Computed values

La2PtSi in #38
functional: r²SCAN
Bader volume averaged over La sites: 23.6 Å^3
Bader volume averaged over Pt sites: 30.2 Å^3
Bader volume averaged over Si sites: 26.3 Å^3

Cs4Ce3ThTe8 in #166
functional: r2SCAN+rVV10
magnetization: 0.022 T
P(EF): 23 %

LaMg3Ag2 in C2/m
functional: r²SCAN
reflectance at 450 nm: 59 %
reflectance at 550 nm: 66 %
reflectance at 633 nm: 67 %
reflectance at 650 nm: 68 %

Hf2Ru5AlB2 in #127
functional: r²SCAN
formation enthalpy: -0.8 eV atom⁻¹